DFT results

Calculations on a (100) thin film of Pt4NiCu5 (thickness ≈ 13 Å, indices referred to the ordered cell) with PBEsol yield an average DOS within approximately ±0.2 eV of the Fermi level of 0.875 states/eV per atom, a spin polarization near the Fermi level of -20.97 % and a largest on-site spin moment of 0.653 Bohr magnetons.

With SG4, we obtain for the (100) surface of CaRh2GaGe (I4mm) (6.2 Å film) an average DOS within approximately ±0.2 eV of the Fermi level of 0.647 states/eV per atom.

With r2SCAN+D3(BJ)-ATM, we obtain for Zr3VIn2C2(11-20) surface (#156) (8.1-Å-thick slab) an average DOS within approximately ±0.2 eV of the Fermi level of 0.612 states/eV per atom.

Calculations on Mo6Ag (#69) with AM05 yield an average DOS within approximately ±0.2 eV of the Fermi level of 0.617 states/eV per atom.

Calculations on a 2D form of Ni5GeS2 (#139) (1 monolayer) with HSE06 yield an average DOS within approximately ±0.2 eV of the Fermi level of 0.415 states/eV per atom.

Calculations on YNbN2(010) surface (#62) (8.1-Å-thick slab) with PBEsol yield an average DOS within approximately ±0.2 eV of the Fermi level of 0.409 states/eV per atom.

With vdW-DF-cx, we obtain for the (110) surface of Heusler ScPd2Al (Fm-3m) (11.1 Å film) an average DOS within approximately ±0.2 eV of the Fermi level of 0.597 states/eV per atom.

With SOGGA, we obtain for the (010) surface of Ba5ZnIn2 (Pbam) (7.1 Å film) an average DOS within approximately ±0.2 eV of the Fermi level of 0.911 states/eV per atom.

Calculations on the (001) surface of La3Pt2Si4 (C2/m) (8.3 Å film) with HSE06 yield an average DOS within approximately ±0.2 eV of the Fermi level of 0.664 states/eV per atom.

Calculations on the (110) surface of PaO2 (Fm-3m) (9.5 Å film) with r2SCAN+D4 yield an average DOS within approximately ±0.2 eV of the Fermi level of 1.135 states/eV per atom.

Calculations on LaYS2 (#166) with HSE06 yield an average DOS within approximately ±0.2 eV of the Fermi level of 0.409 states/eV per atom and an average electron speed at the Fermi level of 7.376 10⁵ m/s.

With HSE06, we obtain for LuCuSi(11-20) surface (#194) (6.1-Å-thick slab) an average DOS within approximately ±0.2 eV of the Fermi level of 0.564 states/eV per atom.

With EV93, we obtain for Ta8Rh(110) surface (#139) (13.6-Å-thick slab) an average DOS within approximately ±0.2 eV of the Fermi level of 0.966 states/eV per atom.

Calculations on Zr2CoGe(001) surface (#11) (6.9-Å-thick slab) with SOGGA yield an average DOS within approximately ±0.2 eV of the Fermi level of 0.977 states/eV per atom.

Calculations on Ti2In3(110) surface (#83) (9.5-Å-thick slab) with LDA yield an average DOS within approximately ±0.2 eV of the Fermi level of 1.026 states/eV per atom.

Calculations on Ru2Co3Al5 (#123) with HSE06 yield an average DOS within approximately ±0.2 eV of the Fermi level of 0.245 states/eV per atom.

Calculations on YAgCu(110) surface (#107) (7.5-Å-thick slab) with HSE06 yield an average DOS within approximately ±0.2 eV of the Fermi level of 0.410 states/eV per atom.

Calculations on Ti4Mo (#87) with HSEsol yield an average DOS within approximately ±0.2 eV of the Fermi level of 1.126 states/eV per atom.

Calculations on Au5In(110) surface (#10) (11.4-Å-thick slab) with LDA (remark: doubtful: the cells may differ in a second way, such as a distortion that only some of them made, so their differences needn't come from the stated change) yield an average DOS within approximately ±0.2 eV of the Fermi level of 0.280 states/eV per atom.

Calculations on LaRuNiGa2 (#129) with MS-PBEl yield an average DOS within approximately ±0.2 eV of the Fermi level of 0.716 states/eV per atom.

Calculations on CuSnSb(11-20) surface (#156) (10.1-Å-thick slab) with mTASK yield an average DOS within approximately ±0.2 eV of the Fermi level of 0.325 states/eV per atom.

With PBEsol, we obtain for V2Pt3Zn(101) surface (#123) (10.6-Å-thick slab) an average DOS within approximately ±0.2 eV of the Fermi level of 0.823 states/eV per atom, a spin polarization near the Fermi level of 6.57 % and a largest on-site spin moment of 0.898 Bohr magnetons.

With PBEsol, we obtain for NiCu2Si(100) surface (#119) (7.2-Å-thick slab) an average DOS within approximately ±0.2 eV of the Fermi level of 0.437 states/eV per atom.

Calculations on the (110) surface of YSc2Al (P4mm) (4.7 Å film) with HSE06 yield an average DOS within approximately ±0.2 eV of the Fermi level of 0.896 states/eV per atom.